Calculations on AgAlSiS4 (I-4) with r2SCAN+D4 (remark: without LO-TO splitting) yield a highest phonon wavenumber at q = 0 (without LO–TO splitting) of 528 cm⁻¹. With DFT (r2SCAN), we obtain for tetragonal Ag2ScBO4 (#82) (+1.2% shear deformation between [100] and [001]) an average nearest-neighbor distance ⟨d_NN⟩ of 1.767 Å, a shortest B nearest-neighbour distance of 1.483 Å and a longest B–X distance (X = first-shell neighbor) of 1.483 Å. Calculations on cubic Au4In7Cu (#215) with DFT (r2SCAN) yield an average DOS within approximately ±0.4 eV of the Fermi level of 0.365 states/eV per atom. Calculations on rhombohedral Na2InYI6 (#146) with hybrid DFT (HSE06) yield a theoretical direct gap E_g,dir of 3.519 eV. With hybrid DFT (HSE06), we obtain for infinite-layer CaCuO2 (-1% axial strain in the [100] direction) an atomic volume of 11.7 A^3/atom. Calculations on hexagonal MoGeSi (#189) with hybrid DFT (HSE06) yield an atomic volume of 14.9 A^3/atom. Calculations on rock salt yttrium mononitride (+3.6% shear deformation between [001] and [110]) with DFT-PBEsol yield a strain energy of 7.349 meV per atom and a shear stress component of 4.584 GPa. Calculations on tetragonal La3InO (#123) with WC yield an average DOS within approximately ±0.2 eV of the Fermi level of 0.883 states/eV per atom.